First-principles data

crystal	symmetry	method	mean atomic volume [Å^3/atom]
Ti3GaH	Pm-3m, no. 221	DFT (r2SCAN)	13.1